According to DFT (PBEsol), FeNiB2 in Imma has a formation energy of -0.39 eV per atom.

According to BEEF-vdW, Ca3Fe2O4Cl2 in I4/mmm, No. 139 (remark: doubtful: it includes the strain energy of another functional's geometry) has a formation energy of -2.18 eV per atom.